DFT results

## ordered YIn0.5Ga0.5O3 (No. 187), applied [11-20]–[0001] shear of +2.4%
PBE0@PBE results
calculated smallest direct gap: 4.667 eV

## ordered Sn0.5Ge0.5 (No. 119)
GGA-PBE results
formation energy: 0.2 eV per atom

## RbNa7Co2O6 (C2/m)
PBE+U results
net magnetic moment: 0.0 μB per atom

## ordered SrTi0.5Hf0.5O3 (No. 87)
GGA-PBEsol results
remark: doubtful
mean electron effective mass: 0.77 electron masses

## ordered Ta0.25Nb0.75S2 (No. 65)
MACE-MPA-0 (machine-learned potential) results
formation energy: -0.9 eV per atom

## LaSi2 (No. 213)
GGA-PBEsol results
remark: doubtful: the cell is unstable against strain in DFT
elastic constant C11: -71.81 GPa
elastic constant C12: 164.4 GPa
elastic constant C44: 25.28 GPa

## GeSiN2O (No. 8), under uniaxial strain of -1.5% in the [010] direction
HSE06@PBE results
calculated band gap: 5.0 eV

## TiTa (No. 65), (001) biaxial strain, ε = +3%
GGA-PBEsol results
lattice constant a: 3.325 Å
lattice constant b: 4.729 Å
lattice constant c: 4.416 Å
density: 10.94 g/cm³
mean distance to the nearest neighbour: 2.764 Å
shortest distance from Ti to its first shell of neighbours: 2.764 Å

## ordered SnHf0.5Ti0.5O3 (No. 107)
mBJ results
hole mass (harmonic mean over directions): 0.571 m_e

## dolomite-type Mg0.5Cd0.5CO3
WC results
mean electron effective mass: 0.87 electron masses

## CoRu2Ni (No. 187)
PET-OMat-S (machine-learned potential) results
formation energy: 0.1 eV per atom

## Rb6Cr2O7 (No. 14)
PBE+U results
formation energy: -1.9 eV per atom